Simulation summary

tetragonal La<sub>2</sub>NiInC [P4/mmm] was studied in PET-OMat-S (machine-learned potential), where its lowest zone-center optical phonon frequency (negative if imaginary) equals 43.56 1/cm. Within PBEsol, Li2BaAsP [I4mm] is found to have a lowest zone-center optical phonon frequency (negative if imaginary) of 87.26 1/cm, an isotropic average of the lattice thermal conductivity tensor at 300 K of 4.529 W/(m·K), a lattice thermal conductivity κ<sub>⊥</sub> (normal to c) at 300 K of 4.936 W/(m·K), a κ<sub>ph</sub> ∥ c at 300 K of 3.715 W/(m·K) and an average κ<sub>L</sub> at 300 K (isotopically pure) of 4.621 W/(m·K). triclinic ScBi<sub>2</sub>SbS<sub>6</sub> [P1] (-2.4% uniaxial strain along [001]) was studied in r2SCAN, where its lowest zone-center optical phonon frequency (negative if imaginary) equals 36.07 1/cm, its average ε<sub>∞</sub> equals 9.144 and its n<sub>avg</sub> (long-wavelength limit, mean over directions) equals 3.024. cubic Sc<sub>2</sub>AlTl [Fm-3m] was studied in HSE06, where its lowest zone-center optical phonon frequency (negative if imaginary) equals 139.0 1/cm. tetragonal TiPd<sub>2</sub>Cd [P4/mmm] was studied in PBEsol, where its lowest zone-center optical phonon frequency (negative if imaginary) equals 98.25 1/cm. Within r2SCAN+D3(BJ), ZrS2 [R-3m] is found to have a lowest zone-center optical phonon frequency (negative if imaginary) of 20.70 1/cm. tetragonal SrRhGa [P4/nmm] (-0.75% biaxial strain in the (001) plane) was studied in HSE06, where its lowest zone-center optical phonon frequency (negative if imaginary) equals 91.92 1/cm. hexagonal KLaPo<sub>2</sub> [P6<sub>3</sub>/mmc] was studied in r2SCAN, where its lowest zone-center optical phonon frequency (negative if imaginary) equals 21.05 1/cm.